{"compound": "ordered ZnS0.25Se0.25Te0.5", "space_group": "R3m, rhombohedral", "method": "Stillinger-Weber (force field)", "volume per atom [Å³ per atom]": 25}
{"compound": "Cu2GaBTe4", "space_group": "I-4, tetragonal", "method": "GGA-PBEsol", "remark": "doubtful", "low-frequency dielectric constant": 14}